1. orthorhombic CaBi2 in Cmcm, (001)-oriented surface, slab thickness = 6.8 Å: r²SCAN+rVV10 (remark: doubtful) electronic density of states near the Fermi level (within about 0.2 eV) 0.924 states/eV per atom
2. hexagonal ordered Hf0.5Zr0.5N in P-6m2: revPBE electronic density of states near the Fermi level (within about 0.2 eV) 0.255 states/eV per atom
3. CoCu in P-6m2, (11-20) surface, 12.3 Å film: PBEsol electronic density of states near the Fermi level (within about 0.2 eV) 1.110 states/eV per atom, spin polarisation of the electronic states near the Fermi level -66.70 %, maximum local spin moment 1.814 Bohr magnetons
4. orthorhombic ordered PdGe0.5Si0.5 in Pmc21, (010)-oriented surface, slab thickness = 6.3 Å: PBE (remark: doubtful) electronic density of states near the Fermi level (within about 0.2 eV) 0.430 states/eV per atom
5. Pt2STe in R3m, sheet, 4 layers: PBE electronic density of states near the Fermi level (within about 0.2 eV) 0.522 states/eV per atom
6. orthorhombic MnCoPdNi in Pmm2, (110)-oriented surface, slab thickness = 6.5 Å: PBE electronic density of states near the Fermi level (within about 0.2 eV) 0.945 states/eV per atom, spin polarisation of the electronic states near the Fermi level -67.81 %, maximum local spin moment 3.823 Bohr magnetons
7. orthorhombic CoFe in Imma: PBEsol electronic density of states near the Fermi level (within about 0.2 eV) 0.694 states/eV per atom, Fermi velocity averaged over the Fermi surface 3.799 10⁵ m/s, spin polarisation of the electronic states near the Fermi level -56.42 %, maximum local spin moment 2.625 Bohr magnetons; vs measured: CoFe (Pm-3m): ordered moment 2.9 μB (for Fe)
8. NiAs-type SnCu in P63/mmc, (10-10) surface, 10.7 Å film: PBEsol (remark: doubtful) electronic density of states near the Fermi level (within about 0.2 eV) 0.419 states/eV per atom
9. rhombohedral NiAl4 in R-3m, (10-11)-oriented surface, slab thickness = 7.3 Å: LDA electronic density of states near the Fermi level (within about 0.2 eV) 0.467 states/eV per atom
10. hexagonal MoRu in P-6m2, (11-20)-oriented surface, slab thickness = 5.5 Å: PBE electronic density of states near the Fermi level (within about 0.2 eV) 1.202 states/eV per atom
11. hexagonal NiCu in P-6m2, (11-20)-oriented surface, slab thickness = 8.6 Å: optB88-vdW electronic density of states near the Fermi level (within about 0.2 eV) 1.053 states/eV per atom, maximum local spin moment 0.338 Bohr magnetons
12. CuAl5 in P2/m: PBE electronic density of states near the Fermi level (within about 0.2 eV) 0.389 states/eV per atom